DFT results

Crystal & System & Theory & Remark & log₁₀ of the uptake-rate ratio of oxidized W to SiO2 at 150 °C & log₁₀ of the uptake-rate ratio of oxidized W to SiO2 at 250 °C & log₁₀ of the uptake-rate ratio of oxidized W to SiO2 at 350 °C \\
\hline
a-WO3 (4.1 OH/nm², model of W native oxide) vs. a-SiO2 (4.1 OH/nm²) & initial uptake of (cyclopentadienyl)trimethoxohafnium with no inhibitor, precursor pressure at the surface 10 Pa & transition-state theory on rev-vdW-DF2//r2SCAN+rVV10 (no better than guessing on published processes) & this method missed its lab check on sticking probabilities; first steps on ideal surfaces, not a film's selectivity; one patch of a glass that a learned potential made; the slab has a lower form; this approach missed its lab check on selectivity; uptake on oxidised W may be too high & 0.0 & 0.3 & 1.6 \\